- low-density a-InGaZnO4 model with ρ = 5.53 g·cm⁻³, O atom (bonded to 1 In and 2 Ga; 3.78 Å from the defect) at interstitial H (charge -1; as a hydroxyl; nearest metals In at 2.5 Å, In at 2.7 Å, Zn at 2.7 Å, In at 2.7 Å and In at 2.9 Å): DFT (r2SCAN) (remark: such values missed their lab check; a learned potential made the glass; metals trap two of the electrons, and in HSE06 such forms are almost never as stable as charge +1; includes a lasting rearrangement of the glass) ¹⁷O quadrupolar coupling constant C_Q 5.44 MHz, quadrupolar asymmetry parameter ηQ 0.79